First-principles data

NaBaFe2O6 (space group P4/mmm), compare: mixture; PBE against the same mixture; PBE energy relative to the mixture of competing phases 149 meV per atom
ordered Cd0.5Zn0.5Te (space group I-42d); the RPA on formation and cohesion (on PBEsol's orbitals); formation energy in the random phase approximation -0.54 eV per atom; E_coh (RPA) 2.12 eV per atom